We ran PBE on neutral antisite gallium on the indium sublattice in Cu$_{2}$InGaS$_{4}$ (No. 82) (32-atom simulation cell) and found that its mean outward NN displacement Δr around the defect is -0.136 Å and its largest displacement of a host atom is 0.138 Å.